DFT results

| Crystal | Symmetry | Case | Method | Softest optical mode frequency at q = 0 (negative if unstable) [cm^-1] |
|---|---|---|---|---|
| tetragonal Ba4 Cd1 Mg3 | P4/mmm | - | hybrid DFT (HSE06) | 37.87 |
| trigonal Mo1 N2 Nb1 | P3̄m1 | - | PET-OMat-S (machine-learned potential) | 160.5 |
| orthorhombic Pt1 Ta1 | Pmma | - | DFT-PBEsol | 69.34 |
| monoclinic As1 Mg2 P3 Sn2 | C2 | - | PET-MAD-S 1.6 (machine-learned potential) | 81.56 |
| tetragonal Fe5 Pt2 Rh1 | I4/mmm | - | MACE-MPA-0 (machine-learned potential) | 57.96 |
| monoclinic C₂₂H₁₄N₂ | P2₁/c | P = 1.5 GPa | PET-MAD-S 1.6+D3(BJ) (machine-learned potential) | 44.32 |
| SnC6Si | Amm2 | - | DFT-PBEsol | -42.74 |
| hexagonal Ca3 O3 Ta2 Te4 | P6₃ | - | DFT (r2SCAN) | -121.0 |